Computed values

[TASK on r2SCAN+rVV10 geometries] a shorted capacitor of polar (Pca21) Hf0.5Zr0.5O2 (001) between Ti-ended TiN(111) electrodes, 8 cation planes thick, ordered alloy, rock-salt TiN strained to fit the film, abrupt single-domain model, polarization counted from cubic fluorite, with Ta in place of all the outermost cations and 1/2 O added for each outermost cation at its top interface, polarized away from the top interface (remark: the same calculation in HSE06 missed its lab check; the film became distorted at an interface): electron Schottky barrier height with polarization pointing away from the interface = 1.57 eV, φBn at the interface where P points from the film into the electrode = 0.50 eV, hole barrier Φh at the interface with negative bound polarization charge = 3.73 eV, hole barrier height for polarization directed toward the interface = 4.80 eV
[LDA on r2SCAN+rVV10 geometries] a shorted capacitor of wurtzite Al0.86B0.14N (0001) between Ta-ended TaN(111) electrodes, 8 cation planes thick, ordered alloy with zigzag chains of the rarer cation, rock-salt TaN strained to fit the film, single domain (remark: the same calculation in HSE06 missed its lab check; an interface reacted): electron Schottky barrier height with polarization pointing away from the interface = 1.91 eV, φBn at the interface where P points from the film into the electrode = 1.98 eV, hole barrier Φh at the interface with negative bound polarization charge = 2.62 eV, hole barrier height for polarization directed toward the interface = 2.55 eV
[PBEsol with a finer k-mesh on r2SCAN+rVV10 geometries] zero-bias junction of FE Hf0.5Zr0.5O2(001) (Pca2_1) with O-terminated RuO2(100) on both sides, 8 cation planes thick, ordered alloy, rutile RuO2 strained to fit the film, abrupt single-domain model, polarization counted from cubic fluorite, with 1/2 H added for each outermost cation at its top interface, polarized toward the top interface (remark: the same calculation in HSE06 missed its lab check; an electrode reconstructed; sensitive to spin): electron Schottky barrier height with polarization pointing away from the interface = 3.11 eV, φBn at the interface where P points from the film into the electrode = 1.91 eV, hole barrier Φh at the interface with negative bound polarization charge = 0.92 eV, hole barrier height for polarization directed toward the interface = 2.12 eV
[PBEsol on r2SCAN+rVV10 geometries] a shorted capacitor of polar (Pca21) ZrO2 (001) between Ti-ended TiN(111) electrodes, 8 cation planes thick, rock-salt TiN strained to fit the film, abrupt single-domain model, polarization counted from cubic fluorite, with 1 O added for each outermost cation at its top interface, polarized toward the top interface (remark: the same calculation in HSE06 missed its lab check): electron Schottky barrier height with polarization pointing away from the interface = 0.81 eV, φBn at the interface where P points from the film into the electrode = 1.01 eV, hole barrier Φh at the interface with negative bound polarization charge = 3.08 eV, hole barrier height for polarization directed toward the interface = 2.88 eV
[PBEsol with a finer k-mesh on r2SCAN+rVV10 geometries] short-circuited Pt(111)/wurtzite AlN(0001)/Pt(111) capacitor, 8 cation planes thick, fcc Pt strained to fit the film, single domain, with 1/3 F added for each outermost cation at its top interface, polarized toward the top interface (remark: the same calculation in HSE06 missed its lab check; an electrode reconstructed): electron Schottky barrier height with polarization pointing away from the interface = 2.94 eV, φBn at the interface where P points from the film into the electrode = 2.42 eV, hole barrier Φh at the interface with negative bound polarization charge = 1.26 eV, hole barrier height for polarization directed toward the interface = 1.78 eV
[PBEsol on r2SCAN+rVV10 geometries] a shorted capacitor of tetragonal (P4mm) PbZr0.5Ti0.5O3 (001) between Pt(001) electrodes, 16 cation planes thick, ending in (Zr,Ti)O2 below and PbO above, ordered alloy, fcc Pt strained to fit the film, abrupt single-domain model, polarized toward the top interface (remark: the same calculation in HSE06 missed its lab check): electron Schottky barrier height with polarization pointing away from the interface = 1.21 eV, φBn at the interface where P points from the film into the electrode = 1.01 eV, hole barrier Φh at the interface with negative bound polarization charge = 1.18 eV, hole barrier height for polarization directed toward the interface = 1.39 eV
[RPBE on r2SCAN+rVV10 geometries] MFM capacitor of tetragonal (P4mm) PbZr0.5Ti0.5O3 (001) with its Co-terminated CoAl(001) top and bottom electrodes shorted, 16 cation planes thick, ending in (Zr,Ti)O2 below and PbO above, ordered alloy, CsCl-type CoAl strained to fit the film, abrupt single-domain model, polarized toward the top interface (remark: the same calculation in HSE06 missed its lab check; sensitive to spin; a band edge may be pinned at the Fermi level): electron Schottky barrier height with polarization pointing away from the interface = 1.20 eV, φBn at the interface where P points from the film into the electrode = 0.30 eV, hole barrier Φh at the interface with negative bound polarization charge = 1.31 eV, hole barrier height for polarization directed toward the interface = 2.20 eV
[HSE06 band edges on the r2SCAN+rVV10 line-up] shorted capacitor of polar (Pca21) Hf0.5Zr0.5O2 (001) on Ti-ended TiN(111) and under Au(111), 8 cation planes thick, ordered alloy, rock-salt TiN and fcc Au strained to fit the film, abrupt single-domain model, polarization counted from cubic fluorite, polarized away from the top interface (remark: this method missed its lab check; the film became distorted at an interface): electron Schottky barrier height with polarization pointing away from the interface = 2.76 eV, φBn at the interface where P points from the film into the electrode = 0.82 eV, hole barrier Φh at the interface with negative bound polarization charge = 3.03 eV, hole barrier height for polarization directed toward the interface = 4.96 eV
[HSE06 band edges on the r2SCAN+rVV10 line-up] short-circuited TiN(111)/wz-Al0.67Sc0.33N(0001)/TiN(111) heterostructure with each electrode terminated by its Ti plane, 8 cation planes thick, ordered alloy with zigzag chains of the rarer cation, rock-salt TiN strained to fit the film, abrupt single-domain model, with Sc in place of all the outermost cations at its top interface, polarized toward the top interface (remark: this method missed its lab check; the electrode is strained by up to 5.6%): electron Schottky barrier height with polarization pointing away from the interface = 0.90 eV, φBn at the interface where P points from the film into the electrode = 1.80 eV, hole barrier Φh at the interface with negative bound polarization charge = 3.31 eV, hole barrier height for polarization directed toward the interface = 2.41 eV
[RPBE on r2SCAN+rVV10 geometries] a shorted capacitor of polar (Pca21) Hf0.5Zr0.5O2 (001) between Mo(110) electrodes, 8 cation planes thick, ordered alloy, bcc Mo strained to fit the film, abrupt single-domain model, polarization counted from cubic fluorite, with Sc in place of all the outermost cations and 1/2 O removed for each outermost cation at its top interface, polarized away from the top interface (remark: the same calculation in HSE06 missed its lab check): electron Schottky barrier height with polarization pointing away from the interface = 2.33 eV, φBn at the interface where P points from the film into the electrode = 1.33 eV, hole barrier Φh at the interface with negative bound polarization charge = 1.80 eV, hole barrier height for polarization directed toward the interface = 2.80 eV
[LDA on r2SCAN+rVV10 geometries] short-circuited Mo(110)/wurtzite Al0.67Sc0.33N(0001)/Mo(110) capacitor, 8 cation planes thick, ordered alloy with zigzag chains of the rarer cation, bcc Mo strained to fit the film, abrupt single-domain model, with 1/3 N removed for each outermost cation at its top interface, polarized away from the top interface (remark: the same calculation in HSE06 missed its lab check): electron Schottky barrier height with polarization pointing away from the interface = 0.58 eV, φBn at the interface where P points from the film into the electrode = 1.15 eV, hole barrier Φh at the interface with negative bound polarization charge = 2.22 eV, hole barrier height for polarization directed toward the interface = 1.66 eV
[LDA on r2SCAN+rVV10 geometries] short-circuited Ru(0001)/Pca2_1-Hf0.5Zr0.5O2(111)/Ru(0001) heterostructure, 6-cation-layer film, cation-ordered, strained hcp Ru electrodes matching the film, abrupt single domain, cubic fluorite taken as zero polarization, Nb in place of Ru in the top electrode's first plane, the top interface at the head of P (remark: the same calculation in HSE06 missed its lab check; the film became distorted at an interface): electron Schottky barrier height with polarization pointing away from the interface = 1.45 eV, φBn at the interface where P points from the film into the electrode = 0.97 eV, hole barrier Φh at the interface with negative bound polarization charge = 2.52 eV, hole barrier height for polarization directed toward the interface = 3.00 eV
[PBEsol on r2SCAN+rVV10 geometries] short-circuited Pt(111)/wurtzite Al0.67Sc0.33N(0001)/Pt(111) capacitor, 8 cation planes, ordered alloy with zigzag chains of the minority cation, fcc Pt strained to the film, abrupt single-domain model, first metal plane of the top electrode replaced by Ru, polarization pointing toward the top interface (remark: the same calculation in HSE06 missed its lab check): electron Schottky barrier height with polarization pointing away from the interface = 1.51 eV, φBn at the interface where P points from the film into the electrode = 1.52 eV, hole barrier Φh at the interface with negative bound polarization charge = 1.29 eV, hole barrier height for polarization directed toward the interface = 1.28 eV
[PBEsol with a finer k-mesh on r2SCAN+rVV10 geometries] a shorted capacitor of polar (Pca21) HfO2 (111) between Ru(0001) electrodes, 6 cation planes thick, hcp Ru strained to fit the film, abrupt single-domain model, polarization counted from cubic fluorite, with 1/2 H added for each outermost cation at its top interface, polarized toward the top interface (remark: the same calculation in HSE06 missed its lab check): electron Schottky barrier height with polarization pointing away from the interface = 1.82 eV, φBn at the interface where P points from the film into the electrode = 1.92 eV, hole barrier Φh at the interface with negative bound polarization charge = 2.56 eV, hole barrier height for polarization directed toward the interface = 2.46 eV
[TASK on r2SCAN+rVV10 geometries] short-circuited TiC(110)/Hf0.5Zr0.5O2(001)/TiC(110) capacitor with a ferroelectric Pca2_1 film, 8 cation planes thick, ordered alloy, rock-salt TiC strained to fit the film, single domain, polarization counted from cubic fluorite (remark: the same calculation in HSE06 missed its lab check; an electrode reconstructed; an interface reacted): electron Schottky barrier height with polarization pointing away from the interface = 2.11 eV, φBn at the interface where P points from the film into the electrode = 1.41 eV, hole barrier Φh at the interface with negative bound polarization charge = 3.24 eV, hole barrier height for polarization directed toward the interface = 3.93 eV
[PBEsol on r2SCAN+rVV10 geometries] short-circuited V(001)/PbZr0.5Ti0.5O3(001)/V(001) capacitor with a tetragonal P4mm film, 16 cation planes thick, ending in (Zr,Ti)O2 below and PbO above, ordered alloy, bcc V strained to fit the film, single domain, polarized away from the top interface (remark: the same calculation in HSE06 missed its lab check; the electrode is strained by up to 5.3%; an interface reacted; carriers spilled into the film in r2SCAN+rVV10, so barriers and fields reflect a pinned band edge, not the interface): electron Schottky barrier height with polarization pointing away from the interface = 1.02 eV, φBn at the interface where P points from the film into the electrode = -0.32 eV, hole barrier Φh at the interface with negative bound polarization charge = 1.39 eV, hole barrier height for polarization directed toward the interface = 2.74 eV
[LDA on r2SCAN+rVV10 geometries] wurtzite-structured AlN(0001) thin film with ruthenium (0001) top and bottom electrodes shorted together, 8 cation planes thick, hcp Ru strained to fit the film, abrupt single-domain model, with 1/3 N added for each outermost cation at its top interface, polarized away from the top interface (remark: the same calculation in HSE06 missed its lab check): electron Schottky barrier height with polarization pointing away from the interface = 2.14 eV, φBn at the interface where P points from the film into the electrode = 2.80 eV, hole barrier Φh at the interface with negative bound polarization charge = 2.20 eV, hole barrier height for polarization directed toward the interface = 1.55 eV
[LDA on r2SCAN+rVV10 geometries] zero-bias junction of FE Hf0.5Zr0.5O2(001) (Pca2_1) with Ta-terminated TaN(111) on both sides, 8 cation planes thick, ordered alloy, rock-salt TaN strained to fit the film, abrupt single-domain model, polarization counted from cubic fluorite, with 1/2 O removed and 1/2 N added for each outermost cation at its top interface, polarized toward the top interface (remark: the same calculation in HSE06 missed its lab check; an electrode reconstructed; a band edge is near the Fermi level in r2SCAN+rVV10, so carriers may spill into the film; electrons in the film probably pin an interface's barrier): electron Schottky barrier height with polarization pointing away from the interface = 0.72 eV, φBn at the interface where P points from the film into the electrode = 0.19 eV, hole barrier Φh at the interface with negative bound polarization charge = 3.25 eV, hole barrier height for polarization directed toward the interface = 3.79 eV
[TASK on r2SCAN+rVV10 geometries] Pca2_1 HfO2(111) ferroelectric capacitor with Pd(111) electrodes under short-circuit boundary conditions, MFM stack with abrupt interfaces, single-domain FE of 6 cation layers, FCC palladium strained to the FE lattice, P counted from nonpolar cubic fluorite (remark: the same calculation in HSE06 missed its lab check): electron Schottky barrier height with polarization pointing away from the interface = 3.21 eV, φBn at the interface where P points from the film into the electrode = 3.03 eV, hole barrier Φh at the interface with negative bound polarization charge = 2.60 eV, hole barrier height for polarization directed toward the interface = 2.78 eV
[PBEsol with a finer k-mesh on r2SCAN+rVV10 geometries] wurtzite-structured Zn0.67Mg0.33O(0001) thin film with ruthenium (0001) top and bottom electrodes shorted together, t = 8 cation layers, cation-ordered alloy (minority species in zigzag chains), Ru (hcp) lattice-matched to the film by straining the metal, abrupt monodomain model (remark: the same calculation in HSE06 missed its lab check; a band edge is near the Fermi level in r2SCAN+rVV10, so carriers may spill into the film): electron Schottky barrier height with polarization pointing away from the interface = -0.45 eV, φBn at the interface where P points from the film into the electrode = 0.46 eV, hole barrier Φh at the interface with negative bound polarization charge = 2.05 eV, hole barrier height for polarization directed toward the interface = 1.14 eV
[PBEsol with a finer k-mesh on r2SCAN+rVV10 geometries] short-circuited Cu(001)/PbZr0.5Ti0.5O3(001)/Cu(001) capacitor with a tetragonal P4mm film, 16 cation planes thick, ending in (Zr,Ti)O2 below and PbO above, ordered alloy, fcc Cu strained to fit the film, single domain, polarized away from the top interface (remark: the same calculation in HSE06 missed its lab check; an interface reacted; a band edge may be pinned at the Fermi level): electron Schottky barrier height with polarization pointing away from the interface = 0.83 eV, φBn at the interface where P points from the film into the electrode = 0.19 eV, hole barrier Φh at the interface with negative bound polarization charge = 1.57 eV, hole barrier height for polarization directed toward the interface = 2.21 eV